compound, case, functional, remark, result
"CoCp(CO)2 adsorbed on fluorinated monoclinic ZrO2(-111), with 18.0 F per nm²", "molecular adsorption, coverage 0.75 nm⁻²", RPBE-D3//r²SCAN+rVV10, "not checked against measurements; the surface is metastable, as it has a lower form; a bond of the surface opens", "energy of adsorption, negative when adsorption is favorable -0.53 eV"
amorphous gallium zinc oxide with an atomic Ga:Zn ratio of 1:2, "Zn atom (bonded to 5 O; 3.94 Å from the defect) at an O vacancy (charge 0; the missing O was bonded to 1 Ga and 3 Zn; nearest metals Ga at 1.4 Å, Zn at 1.6 Å, Zn at 2.2 Å, Zn at 2.3 Å and Zn at 3.2 Å)", r2SCAN, such values missed their lab check; a learned potential made the glass, ⁶⁷Zn C_Q 26.0 MHz; EFG tensor asymmetry 0.38